r2SCAN run on tetragonal Mg1 Pt2 Ta1 (110) surface in #123, t_film = 8.1 Å finished: density of states N(E) averaged over approximately E_F ± 0.2 eV = 0.596 states/eV per atom